Calculated properties

| Compound | Space group | System | Method | Remark | ΔE$_{sub}$ [eV] |
|---|---|---|---|---|---|
| A15 Ti$_3$Au | - | substitutional Na on the Au site ($\mathrm{Na_{Au}}$), site fraction 1/8 | hybrid DFT (HSE06) | - | 5.0 |
| Pd$_2$Ag$_5$ | C2/m | substitutional Cu on the Ag site ($\mathrm{Cu_{Ag}}$) (site 1 of 3), site fraction 1/20 | hybrid DFT (HSE06) | doubtful: it includes the strain energy of another functional's geometry | 0.2 |
| Zr$_{10}$IrSb$_5$ | C2 | substitutional Ta on the Zr site ($\mathrm{Ta_{Zr}}$) (site 4 of 6), site fraction 1/20 | DFT (PBEsol) | - | 1.3 |
| Cu$_3$AsS$_4$ | P$\bar{4}$3m | substitutional Ta on the As site ($\mathrm{Ta_{As}}$), site fraction 1/4 | SevenNet-l3i5 (machine-learned potential) | - | -2.7 |
| Hf$_3$ZrTiN$_5$ | R3m | substitutional C on the N site ($\mathrm{C_{N}}$) (site 2 of 5), site fraction 1/20 | DFT (r2SCAN) | - | 1.2 |
| In$_7$P$_5$As$_2$ | I$\bar{4}$m2 | substitutional Ge on the In site ($\mathrm{Ge_{In}}$) (site 2 of 4), site fraction 1/14 | vdW-DF2 | doubtful: it includes the strain energy of another functional's geometry | 0.7 |
| ruthenium diboride (RuB$_2$) | Pmmn | substitutional P on the B site ($\mathrm{P_{B}}$), site fraction 1/16 | PET-OMat-S (machine-learned potential) | - | 1.2 |
| Mo$_3$VS$_3$Te$_5$ | P1 | substitutional Bi on the Mo site ($\mathrm{Bi_{Mo}}$) (site 1 of 3), site fraction 1/6 | rVV10 | doubtful: it relaxed to a cell whose proportions differ from the given one's by over 8% | 3.4 |